Computed values

At the HSE06 (relaxed in HSE06) level, missing oxygen atom in amorphous In-Zn oxide with an In-to-Zn atomic ratio of 1:2 (model 2 (156 atoms/cell)) (remark: a learned potential made the glass; not checked against measurements; corrected for the glass's own relaxation) shows a long-range diffusion barrier relative to the most stable site, q = +2 of 1.15 eV.

At the DD-PBE0 level, interstitial hydrogen in amorphous InGaZnO4 quenched at 3 K/ps (model 5 (168 atoms/cell)) (remark: a learned potential made the glass; the activation energy is too high, to judge by measurements) shows a long-range diffusion barrier relative to the most stable site, q = +1 of 1.16 eV.

According to r²SCAN, oxygen vacancy (V_O) in amorphous indium gallium zinc oxide with In:Ga:Zn = 10:1:1 (model 6 (177 atoms/cell)) (remark: a learned potential made the glass; not checked against measurements; corrected for the glass's own relaxation) has a long-range diffusion barrier relative to the most stable site, q = +2 of 1.03 eV.

At the HISS level, missing oxygen atom in amorphous Ga-Zn oxide with an Ga-to-Zn atomic ratio of 2:1 (mean over samples) (remark: a learned potential made the glass; not checked against measurements) shows a long-range diffusion barrier relative to the most stable site, q = +2 of 1.89 eV.

According to HISS, oxygen vacancy (V_O) in amorphous indium gallium zinc oxide with In:Ga:Zn = 5:1:3 (model 5 (168 atoms/cell)) (remark: a learned potential made the glass; not checked against measurements) has a long-range diffusion barrier relative to the most stable site, q = +2 of 1.27 eV.

At the HISS level, interstitial H in amorphous In-Ga-Zn oxide (In:Ga:Zn = 3:2:1) (174-atom sample no. 1) (remark: a learned potential made the glass; the activation energy is too high, to judge by measurements) shows a long-range diffusion barrier relative to the most stable site, q = +1 of 1.46 eV.

According to DD-PBE0, missing oxygen atom in amorphous Ga-Zn oxide with an Ga-to-Zn atomic ratio of 1:1 (model 8 (162 atoms/cell)) (remark: a learned potential made the glass; not checked against measurements) has a long-range diffusion barrier relative to the most stable site, q = +2 of 2.38 eV.

According to DD-PBE0, missing oxygen atom in amorphous Ga-Zn oxide with an Ga-to-Zn atomic ratio of 5:1 (model 7 (174 atoms/cell)) (remark: a learned potential made the glass; not checked against measurements; the highest saddle's energy is only estimated) has a long-range diffusion barrier relative to the most stable site, q = +2 of 1.37 eV.

At the HSE level, missing oxygen atom in amorphous Ga-Zn oxide with an Ga-to-Zn atomic ratio of 1:5 (model 1 (150 atoms/cell)) (remark: a learned potential made the glass; not checked against measurements) shows a long-range diffusion barrier relative to the most stable site, q = +2 of 1.42 eV.

At the HISS level, H_i in a-Ga-Zn-O (Ga:Zn = 1:2) (model 3 (156 atoms/cell)) (remark: a learned potential made the glass; the activation energy is too high, to judge by measurements) shows a long-range diffusion barrier relative to the most stable site, q = +1 of 1.91 eV.

According to HSE06 (relaxed in HSE06), oxygen vacancy (V_O) in amorphous indium gallium zinc oxide with In:Ga:Zn = 4:1:1 (mean over samples) (remark: a learned potential made the glass; not checked against measurements) has a long-range diffusion barrier relative to the most stable site, q = +2 of 1.38 eV.

According to HISS, H interstitial in amorphous In-Ga-Zn-O (In:Ga:Zn = 2:1:1) (model 7 (171 atoms/cell)) (remark: a learned potential made the glass; the activation energy is too high, to judge by measurements) has a long-range diffusion barrier relative to the most stable site, q = +1 of 1.37 eV.

At the HSE level, interstitial H in amorphous In-Zn oxide (In:Zn = 2:1) (168-atom sample no. 3) (remark: a learned potential made the glass; the activation energy is too high, to judge by measurements; the highest saddle's energy is only estimated) shows a long-range diffusion barrier relative to the most stable site, q = +1 of 1.75 eV.

At the DD-PBE0 level, H interstitial in amorphous In-Ga-Zn-O (In:Ga:Zn = 1:1:2) (model 4 (162 atoms/cell)) (remark: a learned potential made the glass; the activation energy is too high, to judge by measurements) shows a long-range diffusion barrier relative to the most stable site, q = +1 of 1.56 eV.

According to DD-PBE0, hydrogen interstitial in a-Ga2O3 (model 7 (180 atoms/cell)) (remark: a learned potential made the glass; the activation energy is too high, to judge by measurements) has a long-range diffusion barrier relative to the most stable site, q = +1 of 1.38 eV.

At the r²SCAN level, H_i in a-In-Ga-O (In:Ga = 2:1) (model 8 (180 atoms/cell)) (remark: a learned potential made the glass; the activation energy is too high, to judge by measurements) shows a long-range diffusion barrier relative to the most stable site, q = +1 of 1.44 eV.

According to r²SCAN, an O vacancy in amorphous In-Ga-Zn oxide (In:Ga:Zn = 2:1:2) (161-atom sample no. 1) (remark: a learned potential made the glass; not checked against measurements; corrected for the glass's own relaxation) has a long-range diffusion barrier relative to the most stable site, q = +2 of 1.19 eV.

At the HISS level, oxygen vacancy (V_O) in amorphous indium gallium zinc oxide with In:Ga:Zn = 1:3:6 (model 1 (154 atoms/cell)) (remark: a learned potential made the glass; not checked against measurements) shows a long-range diffusion barrier relative to the most stable site, q = +2 of 2.16 eV.

At the HSE06 (relaxed in HSE06) level, oxygen vacancy (V_O) in amorphous indium gallium zinc oxide with In:Ga:Zn = 1:2:1 (model 7 (171 atoms/cell)) (remark: a learned potential made the glass; not checked against measurements) shows a long-range diffusion barrier relative to the most stable site, q = +2 of 1.87 eV.

At the HSE06 (relaxed in HSE06) level, H interstitial in amorphous In-Ga-Zn-O (In:Ga:Zn = 3:1:2) (model 1 (168 atoms/cell)) (remark: a learned potential made the glass; the activation energy is too high, to judge by measurements) shows a long-range diffusion barrier relative to the most stable site, q = +1 of 1.08 eV.

According to HISS, H_i in a-In-Zn-O (In:Zn = 1:1) (model 2 (162 atoms/cell)) (remark: a learned potential made the glass; the activation energy is too high, to judge by measurements) has a long-range diffusion barrier relative to the most stable site, q = +1 of 1.43 eV.

At the HSE level, interstitial H in amorphous In-Ga oxide (In:Ga = 1:2) (180-atom sample no. 3) (remark: a learned potential made the glass; the activation energy is too high, to judge by measurements) shows a long-range diffusion barrier relative to the most stable site, q = +1 of 1.16 eV.

At the DD-PBE0 level, oxygen vacancy (V_O) in amorphous indium gallium zinc oxide with In:Ga:Zn = 2:3:1 (model 3 (174 atoms/cell)) (remark: a learned potential made the glass; not checked against measurements) shows a long-range diffusion barrier relative to the most stable site, q = +2 of 1.54 eV.

At the r²SCAN level, H interstitial in amorphous In-Ga-Zn-O (In:Ga:Zn = 2:2:1) (mean over samples) (remark: a learned potential made the glass; the activation energy is too high, to judge by measurements) shows a long-range diffusion barrier relative to the most stable site, q = +1 of 1.33 eV.

At the HISS level, oxygen vacancy (V_O) in amorphous indium gallium zinc oxide with In:Ga:Zn = 5:1:6 (model 2 (162 atoms/cell)) (remark: a learned potential made the glass; not checked against measurements; corrected for the glass's own relaxation) shows a long-range diffusion barrier relative to the most stable site, q = +2 of 1.66 eV.